Simulation summary

Formula	Symmetry	System	Method	Result
Zn3InAlSe6	R3	under biaxial strain of +1.5% in the (0001) plane	PBEsol	volume 24.7 Å³ per atom
Lu4AlSiNO8	P21/c	-	r2SCAN	lowest zone-center optical phonon frequency (negative if imaginary) 53.41 cm⁻¹
AlSiO3	P-31m	under biaxial strain of +1.5% in the (0001) plane	PBEsol	computed VBM–CBM gap 5.00 eV
Ni4Ag3In3	P2/m	-	PBEsol	Debye temperature (elastic) 249.3 K